According to r²SCAN+rVV10, 1T-platinum ditelluride (+1% uniaxial strain along [0001]) has a near-Fermi-level density of states (DOS, window half-width ≈ 0.2 eV) of 0.391 states/eV per atom, a mean Fermi speed of 5.439 10⁵ m/s, a total energy per atom referenced to zero strain of 0.197 meV/atom and a σ (uniaxial, tension positive) of 0.285 GPa.

According to GGA-PBEsol, ordered ZnS₀.₅Te₀.₅ [P3m1, no. 156] (-1.5% biaxial strain in the (11-20) plane) has a unit-cell parameter a of 4.006 Å, a cell length c of 6.546 Å, a calculated density of 5.227 g/cc, a nearest-neighbor distance averaged over all atoms of 2.383 Å, a minimum first-shell coordination distance d_min of Zn of 2.297 Å and a first-shell Zn bond distance (max.) of 2.605 Å.

At the PET-MAD-S 1.6 (machine-learned potential) level, KCsNO₈I [I-4m2, no. 119] (+2.4% uniaxial strain along [110], other dimensions held) shows a total energy per atom referenced to zero strain of 0.924 meV/atom and a σ (uniaxial, tension positive) of 0.622 GPa.

At the LDA level, orthorhombic barium titanium oxide (+1% biaxial strain in the (001) plane) shows a total energy per atom referenced to zero strain of 2.787 meV/atom and an average in-plane stress (tensile positive) of 3.720 GPa.

According to r²SCAN, a sheet of Sb2S3 (-2% uniaxial strain in its plane, at right angles to a shortest lattice vector) has an EA of 4.10 eV.

At the PET-MAD-S 1.6 (machine-learned potential) level, CuLi₂TeS₃I [Cm, no. 8] (remark: without LO-TO splitting) shows an ω_max(Γ) of 389 cm⁻¹.

At the GGA-PBEsol level, Cu₂Sr₂SiGe [Pmm2, no. 25] (+2% biaxial strain in the (001) plane) shows an average volume per atom of 23.0 Å^3/atom.

According to SevenNet-0 (machine-learned potential), ordered Ta₀.₅Nb₀.₅Co₂ [P-6m2, no. 187] has a compression modulus of 217 GPa.

According to HSE06, PdPt3S3Te [Pm] has a calculated smallest valence-to-conduction band gap at the same k-point of 0.930 eV.

At the GGA-PBE level, nickel(II) tungstate [P2/c, no. 13] shows a minimum first-shell coordination distance d_min of Ni of 2.044 Å and a first-shell Ni bond distance (max.) of 2.075 Å.

At the RPBE level, Li2TaNbO6 [R3] (remark: doubtful) shows a conduction-band effective mass of 2.77 mₑ.

According to GGA-PBE, Mg₂GeSiN₄ [Pc, no. 7] (+1.6% uniaxial strain along [100]) has a conduction-band effective mass of 0.30 mₑ.